Task: estimate the HSE06 hybrid DFT result for an O vacancy (charge +1; the missing O was bonded to 3 In and 1 Ga; nearest metals In at 2.1 Å, In at 2.3 Å, Ga at 2.7 Å, In at 2.8 Å and In at 3.6 Å) in amorphous InGaZnO4 (cooled at 270 K/ps) (remark: not checked against measurements; a learned potential made the glass; it may ionize in a larger cell).
Answer: energy with respect to the mean of the two adjacent charge states (positive means this state is never stable) 0.34 eV

Q: What does optB88-vdW//rev-vdW-DF2 give for *WOF → *WF + *O over W(110) (remark: this method puts whole depositions too far uphill)?
A: The energy change of the surface reaction, each species adsorbed on its own is -0.08 eV.

Task: estimate the PBEsol at r2SCAN's lattice result for Si<sub>Y</sub> in bixbyite Y<sub>2</sub>O<sub>3</sub> (charge +1, C2 symmetry, local vibrational mode: the 2nd highest of 4) (remark: its lab check passed, but had no case like this).
Answer: harmonic frequency ω 736 cm⁻¹

Q: What does r2SCAN+rVV10 give for Ti-alloyed polar Pca2₁ ZrO<sub>2</sub> with Ti on 6.25% of cation sites ((111) film at +1% biaxial strain, one quasi-random Zr30Ti2O64 cell, lowest unconstrained path found for polarization reversal in 32 formula units) (remark: not checked against measurements)?
A: The ferroelectric switching barrier is 24.4 meV per formula unit.

Q: What does rev-vdW-DF2 give for outward transport of fluorine atoms at the Mo<sub>3</sub>Si (110) facet terminated by silicon (1.5 F atoms/nm², from its most stable site up to 2.15 Å deep to that on the surface) (remark: not checked against measurements; the saddle leads to a state with a displaced host atom)?
A: The overall barrier height excluding zero-point energy is 0.14 eV, the zero-point energy (ZPE) contribution to the activation barrier is -0.03 eV and the attempt frequency ν<sub>0</sub> (T = 300 °C) is 8.6e+12 s⁻¹.

Q: What does transition-state theory on ωB97M-V//r2SCAN+rVV10 give for the reaction O-H* + HfCl4 → O-HfCl3* + HCl at a full inhibitor layer of (dimethylamino)trimethylsilane (bound by SiMe3(NMe2) + H* → SiC3H9* + C2H7N; 3.0 per nm²) on hydroxylated (-111) surface of monoclinic ZrO<sub>2</sub>, with 4.5 bridging OH groups per nm² (1.33 nm² cell, gas at 10 Pa) (remark: not checked against measurements; a higher saddle may lie on the way; from a constrained structure, not a true saddle; the true top may be higher; with estimated vibrations)?
A: The log10 of the first-order rate constant for reaction of the adsorbed species, in s⁻¹, at 250 °C is 3.9.

Q: What does PBEsol ΔSCF on r2SCAN+rVV10 geometries give for an Al atom (bonded to 2 C and Cl, and to 3 Cu of the surface) of intact adsorbed AlMe2Cl on clean Cu(111) (coverage 1.14 per nm²) (remark: not checked against measurements)?
A: The Al 2p3/2 core-electron binding energy shift (ΔCEBE) relative to Al attached to 2 C and Cl in an isolated (CH3)2AlCl molecule, once the adsorbate-free surface's work function is added is -2.90 eV.

Q: What does scalar-relativistic CCSD(T) give for the calcium–titanium neutral-atom pair in isolation (lowest electronic state found, relative to the separate atoms) (remark: not checked against measurements; less sure, as one determinant describes the pair poorly)?
A: The potential energy of interaction with the atoms 2 Å apart is 2.718 eV and the potential energy of interaction with the atoms 2.2 Å apart is 1.868 eV.

Task: estimate the PBEsol on HSE06 geometries result for Cu<sub>Ti</sub> in rutile (TiO<sub>2</sub>) (charge -1, spin 1, about D2h symmetry, nucleus: Cu with 6 O at 1.99 Å, part of the defect and with the most spin) (remark: transition-metal guests' couplings missed their lab check; much of the isotropic part may be the PAW potential's error; the orbital term is left out, and may be large).
Answer: A<sub>iso</sub>(⁶³Cu) -164 MHz

Task: estimate the HSE06 hybrid DFT result for N<sub>i</sub> in 4H-SiC (net spin 1 μB at charge +2 and 0 μB at charge +1) (remark: such barriers missed their lab check, and real ones can be far lower).
Answer: classical barrier to hole trapping by the defect in charge state +1, from configuration-coordinate curves 0.08 eV and hole capture barrier from Marcus theory (initial charge state +1) 0.08 eV

Q: What does scalar-relativistic r2SCAN give for the lithium–boron neutral-atom pair in isolation (lowest electronic state found, spin-unrestricted)?
A: The net number of unpaired electrons at 0.25 Å is 2, the net number of unpaired electrons at 0.3 Å is 2, the net number of unpaired electrons at 0.35 Å is 2, the net number of unpaired electrons at 0.4 Å is 2, the net number of unpaired electrons at 0.45 Å is 2 and the net number of unpaired electrons at 0.5 Å is 2.

Q: What does RPBE-D3//r2SCAN+rVV10 give for PH<sub>3</sub> on mono-F-terminated Si(100)-(2×1), both dimer atoms carrying one F each (coverage 0.85 per nm², intact) (remark: not checked against measurements)?
A: The electronic adsorption energy ΔE<sub>ads</sub>, exothermic negative is -0.22 eV.

Q: What does ωB97X-D3(BJ) give for the product complex of the gas-phase protolysis Rh(CH2CHCH2)3 + CH3CH(CH3)OH → Rh(CH3CH(CH3)O)(CH2CHCH2)2 + CH3CHCH2 (singlet)?
A: The Rh–C distance (bond broken in the reaction) is 2.47 angstrom, the Mayer bond order of the Rh–C bond broken in the reaction is 0.60, the H–O distance (bond broken in the reaction) is 2.22 angstrom, the Mayer bond order of the H–O bond broken in the reaction is 0.00, the d(Rh–O) for the bond formed by the reaction is 2.08 angstrom and the Rh-O MBO (bond formed on reaction) is 0.54.

Q: What does a collision-limit estimate on CCSD(T)//PBE0-D3(BJ) give for the gas-phase reaction AlHBr2 → AlHBr + Br (remark: not checked against measurements)?
A: The upper limit of log10 k∞ (k∞ in s⁻¹) at 200 °C is -29.8, the upper limit of log10 k∞ (k∞ in s⁻¹) at 300 °C is -21.7 and the upper limit of log10 k∞ (k∞ in s⁻¹) at 400 °C is -16.0.

Q: What does HSE06 hybrid DFT give for an O atom (bonded to 1 W at 1.74 Å and 1 Ga at 2.01 Å with an angle of 140°; bonded to the added W; 6.1 Å into the amorphous InGaZnO4 from the interface) at W on Ga's site with added H (charge +4; 5.9 Å into the amorphous InGaZnO4 from the interface) in a stack of SiO<sub>2</sub> on InGaZnO<sub>4</sub> (both amorphous, model 2) (remark: one small model of the interface; includes a wider rearrangement of the stack)?
A: The oxygen partial atomic charge (IAO scheme, ground state) is -0.61 e.

Q: What does scalar-relativistic Hartree-Fock give for an isolated pair of neutral Li and Si atoms (lowest electronic state found, relative to the separate atoms) (remark: not checked against measurements)?
A: The potential energy of interaction with the atoms 0.6 Å apart is 92.51 eV, the potential energy of interaction with the atoms 0.7 Å apart is 56.52 eV, the potential energy of interaction with the atoms 0.8 Å apart is 36.36 eV, the potential energy of interaction with the atoms 0.9 Å apart is 24.67 eV, the potential energy of interaction with the atoms 1 Å apart is 17.54 eV and the potential energy of interaction with the atoms 1.1 Å apart is 12.90 eV.

Task: estimate the DFT-LDA result for charge-compensated Sc-doped HfO<sub>2</sub>, space group Pbcn (No. 60), 6.25% cation-site doping, 1.56% of O sites vacant (clamped to the polar phase's (001) plane at -3% biaxial strain, in its own lowest orientation, one quasi-random Hf30Sc2O63 cell) (remark: not checked against measurements).
Answer: shortest axis of the pseudocubic unit cell 4.827 angstrom, intermediate pseudo-cubic cell parameter 5.019 angstrom and longest pseudocubic lattice constant 5.687 angstrom

Task: estimate the DFT (PBEsol) result for β-Mn-type Mo<sub>3</sub>Al<sub>2</sub>C (r2SCAN structure).
Answer: ballistic conductance per unit area across the (001) plane 0.327 ×10¹⁵ S/m², ballistic conductance per unit area across the (110) plane 0.314 ×10¹⁵ S/m² and ballistic conductance per unit area across the (111) plane 0.317 ×10¹⁵ S/m²

Task: estimate the ωB97M-V/SMD//B3LYP-D4 with 12 explicit outer waters result for the [Si(C<sub>2</sub>H<sub>3</sub>O<sub>2</sub>)<sub>2</sub>(OH)<sub>4</sub>]²⁻ anion in water (octahedral, singlet, ligand bound by 2 carboxyl O; ligand, in any protonation state: acetate).
Answer: total IAO charge on the outer water molecules -0.58 e

Q: What does PBE0-D3(BJ)//ωB97X-D3(BJ) give for Al(CH<sub>3</sub>)<sub>2</sub>Cl + Si<sub>2</sub>H<sub>6</sub> → Al(SiH<sub>3</sub>)(CH<sub>3</sub>)<sub>2</sub> + SiH<sub>3</sub>Cl (silylation, gas phase) (remark: not checked against measurements)?
A: The enthalpy change from reactants to products at 298 K is 82.4 kJ mol⁻¹.

Task: estimate the r2SCAN+rVV10 result for interstitial B in 2H-WS2 (P63/mmc) (remark: the spin is unsure; a lower state may be missing).
Answer: number of unpaired electrons in the +1 charge state 0.0, number of unpaired electrons in the 0 charge state 1, number of unpaired electrons in the -1 charge state 0.0 and B site-projected magnetic moment inside the PAW augmentation sphere, defect charge 0 0.05 μ_B

Q: What does r2SCAN+rVV10 give for the reaction Si-O + HBr → Si-Br + H-O of one molecule with one Si-O bond in vitreous SiO<sub>2</sub> (mean over 3 typical bonds) (remark: this method missed its lab check on reaction energies; a learned potential made the glass; at some sites the attacked bond doesn't fully break)?
A: The reaction energy relative to the gas-phase molecule and the pristine glass (negative = exothermic) is 1.22 eV.

Task: estimate the r2SCAN+rVV10 result for the reaction Si-O + H2O → Si-OH + H-O of one molecule with one Si-O bond in vitreous Na<sub>2</sub>Si<sub>2</sub>O<sub>5</sub> (at one 1.57 Å bond picked for a low transition state, with the attacked Si bonded to 4 O, and the leaving O to 1 Si and 3 Na at angles of 92°, 100° and 147° to the bond, with the molecule beside it, before it reacts) (remark: a learned potential made the glass; other bonds change too).
Answer: distance between the attacked Si and the leaving O 1.57 angstrom, distance between the attacked Si and the O of the molecule 2.67 angstrom, r(O_mol···H_transferred) 0.98 angstrom and O(leaving)–H(transferred) distance 2.40 angstrom

Task: estimate the ωB97M-V//ωB97X-D3(BJ) result for gas-phase cleavage of the parent ion SO<sub>2</sub>Cl<sub>2</sub>⁺ into the fragment ion SOCl<sub>2</sub>⁺ and atomic O (remark: not checked against measurements).
Answer: 0 K dissociation energy 2.86 eV